Computed values

| crystal | space group | theory | remark | directionally averaged hole effective mass (harmonic mean) [m_e] |
|---|---|---|---|---|
| N8 Sn3 Zr3 | #166 | vdW-DF-cx | doubtful | 0.783 |